{"formula": "Cs2BiPb3", "sg": "R-3m", "xc": "SevenNet-l3i5 (machine-learned potential)", "volume [Å³/atom]": 39.8}
{"formula": "MgZn3O4", "sg": "P1", "case": "Cm order with 42% unlike pairs", "xc": "DFT-PBE", "energy relative to the Pm order [meV/atom]": -0.046}
{"formula": "Cs3TaO8", "sg": "I-42m", "case": "(110) biaxial strain, ε = +3%", "xc": "PET-OMat-S (machine-learned potential)", "energy relative to the unstrained cell [meV/atom]": 3.297, "mean in-plane stress, positive in tension [GPa]": 0.845}
{"formula": "LaBN2", "sg": "P-1", "case": "(010) biaxial strain, ε = -1.5%", "xc": "DFT-PBEsol", "calculated smallest direct gap [eV]": 2.134}
{"formula": "VSe2", "sg": "R-3m", "xc": "PBE+D3(BJ)", "remark": "doubtful", "Drude plasma energy (along c) [eV]": 1.309}
{"formula": "hexagonal HfB2", "case": "-1.5% strain applied along the [0001] axis", "xc": "DFT-PBE", "calculated band gap [eV]": 0.00, "experiment": "unstrained HfB2 (P6/mmm): band gap 0 eV (a metal, no gap)"}
{"formula": "Li2ZrF6", "sg": "P-31m", "case": "(0001) biaxial strain, ε = -0.5%", "xc": "RPBE", "calculated band gap [eV]": 6.97}
{"formula": "Sc2GaAl2N5", "sg": "R-3m", "xc": "DFT-PBEsol", "elastic constant C13 [GPa]": 90.36, "elastic constant C33 [GPa]": 523.4, "elastic constant C44 [GPa]": 146.3, "Poisson's ratio (Hill average)": 0.217, "longitudinal speed of sound in a polycrystal [km/s]": 9.585, "transverse speed of sound in a polycrystal [km/s]": 5.765}